First-principles data

monoclinic La2Zn2Ga [C2/m, #12] by r²SCAN → average La Bader charge 1.23 e, average Zn Bader charge -0.79 e, average Ga Bader charge -0.90 e
hexagonal La3CoAl3Ge2 [P-62m, #189] by r²SCAN → resistivity–mean free path product along the worst axis 49.9 ×10⁻¹⁶ Ω m²
monoclinic In4GaBi3 [C2/m, #12] by r2SCAN+rVV10 → electric field gradient (EFG) Vzz at gallium nuclei -7.31 ×10²¹ V/m², asymmetry parameter of the electric field gradient at Ga 0.61, magnitude of e²qQ/h at the Ga site 30.2 MHz, frequency of the uppermost Ga NQR line 16.0 MHz
monoclinic Rb2ThTe3 [C2/m, #12] by r2SCAN+rVV10 → occupied Te 5s band centre relative to the VBM -9.34 eV, 5p-projected electron count per Te site in the occupied bands 4.8, occupied Te 5p band centre relative to the VBM -0.95 eV
orthorhombic TaIBr3 [Immm, #71] by r2SCAN+rVV10 shifted to the HSE06 gap → computed absorption edge offset above Eg 0.07 eV, optical absorption edge at 10 μm⁻¹ (direct transitions only) 2.60 eV, coefficient of direct absorption for 589 nm light 0.36 per μm, ideal solar conversion efficiency of a 0.5 micron thick PV cell without phonon-assisted absorption 18.1 %
monoclinic LaAuSi3 [P2/m, #10] by r²SCAN → imaginary dielectric function ε2 (interband only) at 3 eV 18, imaginary dielectric function ε2 (interband only) at 5 eV 9.0
tetragonal Mn2FeSi [I4/mmm, #139] by r²SCAN → total magnetic moment per atom 0.33 μB/atom
In2SiF6 [P63mc] by r²SCAN → enthalpy of formation -2.74 eV atom⁻¹
Ti19Se20 [P1] by r²SCAN → enthalpy of formation -1.28 eV atom⁻¹
Hf4Bi2AsP [P-3m1] by r²SCAN (remark: metallic, and in good metals electrons carry most of the heat) → Pugh ratio (K/G) 1.86, longitudinal wave speed cL 4.12 km/s, transverse sound velocity 2.31 km/s, average elastic wave velocity vm 2.57 km/s, Debye temp. 273 K, minimum lattice thermal conductivity 0.62 W/m-K
LaTa3O9 [Pnma] by r²SCAN → 5d-projected electron count per La site in the occupied bands 1.0, occupied La 5d band centre relative to the VBM -3.06 eV, 4f-projected electron count per La site in the occupied bands 0.2, occupied La 4f band centre relative to the VBM -2.04 eV, 5d-projected electron count per Ta site in the occupied bands 2.3, occupied Ta 5d band centre relative to the VBM -3.98 eV
Cs2InBi2 [C2/m] by r2SCAN+rVV10 → 5p-projected electron count per Cs site in the occupied bands 5.9, centroid of the occupied Cs 5p PDOS (EF = 0) -9.80 eV, 5s-projected electron count per In site in the occupied bands 1.3, centroid of the occupied In 5s PDOS (EF = 0) -5.41 eV, 5p-projected electron count per In site in the occupied bands 1.9, 6s-projected electron count per Bi site in the occupied bands 1.7
tetragonal LiAgIn2Te4 [I-42m, #121] by r2SCAN+rVV10 → electron effective mass 0.14 m_0
trigonal Cs2LiIrBr6 [P-3m1, #164] by r2SCAN+rVV10 → energy above the convex hull 0.0 meV per atom, crystal binding energy relative to isolated atoms 3.34 eV atom⁻¹, crystal density 5.18 g/cm^3, DFT+SOC formation energy -1.374 eV atom⁻¹
tetragonal Rb3MgF6 [I4/m, #87] by r²SCAN → magnetisation μ0M 0.063 T, spin polarization at the Fermi level -100 %
orthorhombic DyPtSi [Pnma, #62] by r²SCAN → elastic constant C11 204 GPa, elastic constant C12 80.6 GPa, elastic constant C13 93.9 GPa, elastic constant C22 257 GPa, elastic constant C23 129 GPa, elastic constant C33 226 GPa